Simulation summary

## RuCl2(CO)3 adsorbed on Ru/Si-terminated CsCl-type RuSi(110) precovered with 16.5 Ru per nm², 0.97 nm² surface supercell
rev-vdW-DF2 results
remark: the program warned about an electronic state; an adsorbed state may be short-lived; it may split as it lands
longest ruthenium-chlorine bond length in the adsorbate: 2.75 Å